{"compound": "Ta2Sb3S4", "space_group": "P21/m", "method": "r2SCAN+D4", "atomic volume [A^3/atom]": 22.9}
{"compound": "BeSiO3", "space_group": "Ibam", "method": "r2SCAN, averaged at 300 K, over all directions", "⟨m_h*⟩ [m0]": 2.26}